* gaseous AlCl(NMe2)2, name: chlorobis(dimethylamido)aluminium: ωB97X-D3(BJ) Al-Cl distance 2.104 Å, Al-N distance (center to ligand) 1.765 Å, smallest Cl-Al-N angle 117 degrees, largest Cl-Al-N angle 118 degrees, N-Al-N angle 125 degrees
* one W atom filling a monovacancy 3.0 Å beneath the Ru(10-10) surface: RPBE on rescaled rev-vdW-DF2 geometries (remark: the same calculation in rev-vdW-DF2 missed its lab check on pure metals) substitution energy (W taken from solid W, Ru returned to solid Ru) -0.43 eV, segregation energy (from the like site 4.6 Å deep, negative if this site is favored) -0.19 eV
* low-density non-crystalline InGaZnO<sub>4</sub> (mass density 5.53 g/cm³), O vacancy (charge +1; the missing O was bonded to 2 In, 1 Ga and 1 Zn; nearest metals Zn at 1.7 Å, Ga at 1.9 Å, In at 2.3 Å, In at 2.7 Å and Zn at 3.8 Å): HSE06 hybrid DFT (remark: not checked against measurements; a learned potential made the glass) energy relative to the mean of the two neighbouring charge states (positive if this form is never stable) 1.10 eV
* monoclinic HfO<sub>2</sub> (P2<sub>1</sub>/c), In<sub>i</sub>, in the lowest form on its migration path: HSE06 hybrid DFT (remark: a rival form or path lies close; not checked against measurements) lowest principal value of the elastic dipole (positive if it expands the crystal) (charge +3, Fermi level at the valence band top) 7.1 eV, middle principal value of the elastic dipole (positive if it expands the crystal) (charge +3, Fermi level at the valence band top) 23.0 eV, highest principal value of the elastic dipole (positive if it expands the crystal) (charge +3, Fermi level at the valence band top) 29.7 eV
* amorphous Ga-Zn-O with Ga:Zn = 1:5, Zn atom (bonded to 4 O; 3.63 Å from the defect) at an O vacancy (charge +2; the missing O was bonded to 1 Ga and 2 Zn; nearest metals Zn at 2.0 Å, Ga at 2.0 Å, Zn at 2.5 Å, Zn at 3.2 Å and Ga at 3.2 Å): r2SCAN meta-GGA (remark: not checked against measurements; a learned potential made the glass; without the cell's charged background, about 0.2 eV higher per unit of positive charge; with the core hole its sign may differ) initial-state Zn 1s binding-energy shift (relative to its element's mean in the defect-free film) 0.00 eV, initial-state Zn 1s binding-energy shift (relative to the same atom without the defect) 0.34 eV
* wurtzite Al<sub>0.75</sub>Sc<sub>0.25</sub>N with 8.33% B on the cation sublattice, (0001) film at +2% biaxial strain, one quasi-random Al32Sc12B4N48 cell: r2SCAN meta-GGA (remark: not checked against measurements) longitudinal sound speed along c at open circuit 9.04 km/s
* P4mm PbTiO<sub>3</sub>(001) slab between two RuO<sub>2</sub>-terminated SrRuO<sub>3</sub>(001) electrodes held at the same potential, 17 cation planes thick, ending in PbO, cubic perovskite SrRuO3 strained to fit the film, abrupt single-domain model, with Sr in place of all the outermost cations at its top interface, polarized toward the top interface: RPBE on r2SCAN+rVV10 geometries (remark: not checked against measurements; carriers spilled into the film in r2SCAN+rVV10, so barriers and fields reflect a pinned band edge, not the interface) out-of-plane electric field in the film (negative if it opposes the polarization) -4.0 MV/cm
* one Co atom on free-standing monolayer h-BN with a four-atom hole (one N and its three neighbours), where it lands, in a periodic sheet of 68 atoms: r2SCAN+rVV10 highest filled level relative to the vacuum (on the atom's side) -6.00 eV, lowest empty level relative to the vacuum (on the atom's side) -4.93 eV